Computed values

With MACE-MPA-0 (machine-learned potential), we obtain for O7Sb2Sn2 (space group P2_1/c) (remark: without LO-TO splitting) a top optical phonon of 801 cm-1.